Calculated properties

We ran transition-state theory on optB88-vdW//r2SCAN+rVV10 on tetrakis(ethylmethylamido)hafnium adsorbed on a full inhibitor layer of butanal (bound by butanal → C4H7O* + ½ H2; 3.8 per nm²), less one molecule per cell, on Ru (0001), bare (1.57 nm² cell) (remark: not checked against measurements; with estimated vibrations) and found that its Arrhenius E$_a$ for molecular desorption at 250 °C is 1.25 eV, its base-10 logarithm of the rate constant for desorption of the intact molecule in s⁻¹ at 150 °C is 5.5, its base-10 logarithm of the rate constant for desorption of the intact molecule in s⁻¹ at 250 °C is 8.4 and its base-10 logarithm of the rate constant for desorption of the intact molecule in s⁻¹ at 350 °C is 10.3. We ran transition-state theory on optB88-vdW//r2SCAN+rVV10 on Mo(C6H6)2 adsorbed on a full inhibitor layer of bis(dimethylamino)dimethylsilane (bound by SiMe2(NMe2)2 → SiC6H17N2* + ½ H2; 2.0 per nm²) on Mo (110), bare (1.54 nm² cell) (remark: not checked against measurements; a structure isn't fully relaxed; with estimated vibrations) and found that its Arrhenius E$_a$ for molecular desorption at 250 °C is 0.70 eV, its base-10 logarithm of the rate constant for desorption of the intact molecule in s⁻¹ at 150 °C is 8.1, its base-10 logarithm of the rate constant for desorption of the intact molecule in s⁻¹ at 250 °C is 9.7 and its base-10 logarithm of the rate constant for desorption of the intact molecule in s⁻¹ at 350 °C is 10.8. When bis(ethylcyclopentadienyl)ruthenium adsorbed on a full inhibitor layer of aniline (bound by aniline → C6H6N* + ½ H2; 2.0 per nm²), less one molecule per cell, on bare W(110) (1.48 nm² cell) is calculated with transition-state theory on rev-vdW-DF2//r2SCAN+rVV10 (remark: not checked against measurements; with estimated vibrations), the Arrhenius E$_a$ for molecular desorption at 250 °C is 3.19 eV, the base-10 logarithm of the rate constant for desorption of the intact molecule in s⁻¹ at 150 °C is -19.4, the base-10 logarithm of the rate constant for desorption of the intact molecule in s⁻¹ at 250 °C is -12.0 and the base-10 logarithm of the rate constant for desorption of the intact molecule in s⁻¹ at 350 °C is -7.1. We ran transition-state theory on rev-vdW-DF2//r2SCAN+rVV10 on RuO4 adsorbed on disordered RuO2 layer on Ru(0001), with 3.8 OH per nm² (a model of ruthenium's native oxide) (1.57 nm² cell) (remark: not checked against measurements; a structure isn't fully relaxed; includes a rearrangement of the surface; its electronic state is in doubt; one patch of a glass that a learned potential made) and found that its Arrhenius E$_a$ for molecular desorption at 250 °C is 1.61 eV, its base-10 logarithm of the rate constant for desorption of the intact molecule in s⁻¹ at 150 °C is -1.2, its base-10 logarithm of the rate constant for desorption of the intact molecule in s⁻¹ at 250 °C is 2.5, its base-10 logarithm of the rate constant for desorption of the intact molecule in s⁻¹ at 350 °C is 5.0 and its base-10 logarithm of the rate constant for desorption of the intact molecule in s⁻¹ at 450 °C is 6.7. We ran transition-state theory on r2SCAN+rVV10 on bis(ethylbenzene)molybdenum adsorbed on a full inhibitor layer of butanal (bound by butanal → C4H7O* + ½ H2; 5.6 per nm²) on bare (100) face of TiN (1.78 nm² cell) (remark: not checked against measurements; its electronic state is in doubt; with estimated vibrations) and found that its Arrhenius E$_a$ for molecular desorption at 250 °C is 0.57 eV, its log10(A$_{des}$ / s⁻¹) for molecular desorption at 250 °C is 18.4, its base-10 logarithm of the rate constant for desorption of the intact molecule in s⁻¹ at 150 °C is 11.6 and its base-10 logarithm of the rate constant for desorption of the intact molecule in s⁻¹ at 250 °C is 12.9. When (cyclopentadienyl)trimethoxohafnium adsorbed on a full inhibitor layer of acetylacetone (enol) (bound by Hacac + NH2* → C5H7O2* + NH3; 3.4 per nm²) on amorphous Si3N4 with 4.3 NH2 and 4.3 NH per nm² (1.16 nm² cell) is calculated with transition-state theory on r2SCAN+rVV10 (remark: not checked against measurements; one patch of a glass that a learned potential made; the slab has a lower form; with estimated vibrations), the Arrhenius E$_a$ for molecular desorption at 250 °C is 0.76 eV, the log10(A$_{des}$ / s⁻¹) for molecular desorption at 250 °C is 18.3, the base-10 logarithm of the rate constant for desorption of the intact molecule in s⁻¹ at 150 °C is 9.3, the base-10 logarithm of the rate constant for desorption of the intact molecule in s⁻¹ at 250 °C is 11.0 and the base-10 logarithm of the rate constant for desorption of the intact molecule in s⁻¹ at 350 °C is 12.2. We ran transition-state theory on HSE06-D3(BJ)//r2SCAN+rVV10 on MoCl5 adsorbed on a full inhibitor layer of isopropanol (bound by iPrOH + OH* → C3H7O* + H2O; 3.6 per nm²), less one molecule per cell, on a-Al$_2$O$_3$ (7.2 OH/nm²) (1.11 nm² cell) (remark: not checked against measurements; one patch of a glass that a learned potential made; the slab has a lower form; with estimated vibrations) and found that its Arrhenius E$_a$ for molecular desorption at 400 °C is 0.89 eV, its base-10 logarithm of the rate constant for desorption of the intact molecule in s⁻¹ at 250 °C is 10.7 and its base-10 logarithm of the rate constant for desorption of the intact molecule in s⁻¹ at 400 °C is 12.6. We ran transition-state theory on rev-vdW-DF2//r2SCAN+rVV10 on dimethylbis(methylcyclopentadienyl)hafnium adsorbed on amorphous HfO2 with 6.7 OH per nm² (1.19 nm² cell) (remark: not checked against measurements; crowded by its periodic images; one patch of a glass that a learned potential made) and found that its Arrhenius E$_a$ for molecular desorption at 250 °C is 1.04 eV, its base-10 logarithm of the rate constant for desorption of the intact molecule in s⁻¹ at 150 °C is 5.6, its base-10 logarithm of the rate constant for desorption of the intact molecule in s⁻¹ at 250 °C is 8.0, its base-10 logarithm of the rate constant for desorption of the intact molecule in s⁻¹ at 350 °C is 9.6 and its base-10 logarithm of the rate constant for desorption of the intact molecule in s⁻¹ at 450 °C is 10.7.